Calculations on La2AuO4 (I4/mmm) with r²SCAN yield an absorption cross section per particle volume (C_abs/V) for a small sphere immersed in water, 400 to 700 nm of 3.0 μm²/μm³ and an absorption cross section per particle volume (C_abs/V) for a small sphere immersed in water, 700 to 1350 nm of 31 μm²/μm³.